First-principles data

We ran LAK on r2SCAN geometries on an O atom (bonded to 1 In, 1 Ga and 1 Zn; 3.65 Å from the defect) at interstitial H (charge -1; as H on metal; nearest metals Ga at 1.7 Å, Zn at 1.7 Å, Zn at 2.8 Å, Ga at 3.1 Å and Zn at 3.2 Å) in amorphous InGaZnO4 (remark: such values missed their lab check; a learned potential made the glass; usually not the lowest form at this charge; the sign means little, as η is near 1) and found that its ¹⁷O quadrupole coupling constant (C_Q) is -4.30 MHz. When an O atom (bonded to 2 In and 2 Zn; 3.34 Å from the defect) at interstitial H (charge -1; as a hydroxyl; nearest metals In at 2.5 Å, In at 2.7 Å, Zn at 2.8 Å, Zn at 2.8 Å and In at 2.9 Å) in amorphous In-Ga-Zn oxide (In:Ga:Zn = 2:1:1) is calculated with DFT-r2SCAN (remark: such values missed their lab check; a learned potential made the glass; the structure isn't a minimum in HSE06; metals trap two of the electrons, and in HSE06 such forms are almost never as stable as charge +1; includes a lasting rearrangement of the glass), the ¹⁷O quadrupole coupling constant (C_Q) is 3.09 MHz and the η (EFG) is 0.70. When an O atom (bonded to 3 In; 2.65 Å from the defect) at interstitial H (charge -1; as H on metal; nearest metals In at 1.9 Å, In at 2.0 Å, In at 2.9 Å, In at 3.1 Å and In at 3.1 Å) in non-crystalline In₂O₃ is calculated with DFT-r2SCAN (remark: such values missed their lab check; a learned potential made the glass; usually not the lowest form at this charge), the ¹⁷O quadrupole coupling constant (C_Q) is 4.63 MHz and the η (EFG) is 0.18. When an O atom (bonded to 2 Ga and 1 Zn; 3.10 Å from the defect) at an O vacancy (charge +2; the missing O was bonded to 1 Ga and 2 Zn; nearest metals Ga at 2.3 Å, Zn at 2.9 Å, Ga at 2.9 Å, Zn at 2.9 Å and Ga at 3.3 Å) in amorphous gallium zinc oxide with an atomic Ga:Zn ratio of 5:1 is calculated with DFT-r2SCAN (remark: such values missed their lab check; a learned potential made the glass), the ¹⁷O quadrupole coupling constant (C_Q) is 6.71 MHz and the η (EFG) is 0.54.